First-principles data

Formula & Space group & Case & Theory & Substitution energy [eV] \\
\hline
Ag2 H1 P1 S4 & P1, No. 1 & As dopant on a P site, 1 out of 4 & r²SCAN & 0.97 \\